According to PET-OMAD-S (machine-learned potential), Cd2MgS3 (P3m1) (remark: without LO-TO splitting) has a maximum zone-center phonon frequency (no LO-TO splitting) of 351 cm^-1.
According to r²SCAN, L12 PtCu<sub>3</sub> has a N(E) within ~0.2 eV of E<sub>F</sub> of 0.422 states/eV per atom, an average electron speed at the Fermi level of 5.613 10⁵ m/s, an intraband plasma frequency ω<sub>p</sub> (isotropic average) of 6.806 eV and a directionally averaged resistivity–mean free path product of 8.794 10⁻¹⁶ Ω m².
According to PBEsol, BaAlSiH (P3m1) (-2.4% uniaxial strain along [0001]) has a transverse acoustic velocity v<sub>T</sub> in polycrystalline form of 3.279 km/s and a Debye characteristic temperature from elastic data of 396.6 K.
According to PBEsol, Au<sub>2</sub>PdSn (P-6m2) has a N(E) within ~0.2 eV of E<sub>F</sub> of 0.469 states/eV per atom and an average electron speed at the Fermi level of 6.954 10⁵ m/s.